ordered In0.25Al0.75Sb (space group Cm, No. 8) by LDA -> calculated E_g (direct) 1.026 eV
ordered Ba0.25Sr0.75HAs (space group Imm2, No. 44) by MS-PBEl -> calculated E_g (direct) 1.616 eV
Sr3Al2As3P (space group C2), -2.4% uniaxial strain along [100] by HSE06 -> calculated E_g (direct) 1.936 eV, E(ε) − E(0) 3.798 meV atom⁻¹, σ (uniaxial, tension positive) -1.886 GPa
ordered In0.25Al0.75P (space group Amm2, No. 38), at 1.5 GPa by PBEsol -> calculated E_g (direct) 1.346 eV